Compound & Symmetry & Functional & Highest Γ-point phonon frequency of the simulation cell [1/cm] \\
\hline
CdGa2SnAs4 & I-42m & r²SCAN & 244.5 \\